Simulation summary

We ran HSE06 on r²SCAN geometries on an H atom (of a hydroxyl; nearest O at 0.974 and 1.95 Å; its O has In at 2.12 Å (which has 6 O), In at 2.22 Å (5 O)) at interstitial H (charge -1; as a hydroxyl; nearest metals In at 2.4 Å, In at 2.5 Å, Zn at 2.6 Å, Zn at 2.8 Å and Ga at 3.1 Å) in InGaZnO$_{4}$ (amorphous, low density, 5.24 g/cm³) (remark: such values missed their lab check, which had only other elements; a learned potential made the glass; metals trap two of the electrons, and in HSE06 such forms are almost never as stable as charge +1; includes a lasting rearrangement of the glass) and found that its quadrupole coupling C_Q of ²H is 0.272 MHz and its field-gradient asymmetry η is 0.08.